Within HSE06, Cl_i in c-BP (defect charge of +1) (remark: from a small supercell, whose images affect the defect strongly) is found to have an on-site IFC of Cl (softest axis) of 3.4 eV/Å², a Cl self-force constant in the principal direction of intermediate stiffness of 18.1 eV/Å² and a Cl self-force constant along the stiffest principal axis of 48.4 eV/Å².